crystal & case & functional & remark & result \\
\hline
monoclinic hafnium oxide & Sc_Hf–Ta_Hf complex, q = 0 & DFT-r2SCAN & - & QTAIM charge of a single O atom 1.2 Å away from the defect centre -1.26 e; QTAIM charge of a single O atom 1.3 Å away from the defect centre -1.24 e; QTAIM charge of a single O atom 2.4 Å away from the defect centre -1.25 e; QTAIM charge of a single O atom 2.5 Å away from the defect centre -1.29 e; QTAIM charge of a single O atom 2.6 Å away from the defect centre -1.34 e; QTAIM charge of a single O atom 2.7 Å away from the defect centre -1.34 e \\
otherwise hydrogen-covered silicon (110) face & band of the Si-H stretch of SiH bonded to three Si (2 modes per cell) beside the reacting site before the step AsH3(g) → AsH2* + H* (at two bonded surface atoms (bare Si and bare Si)), in-plane cell area of 1.3 nm² & DFT-PBEsol & not checked against measurements; rough, from few k-points & IR band intensity per simulation cell (sum over both field directions parallel to the surface) 160 km/mol \\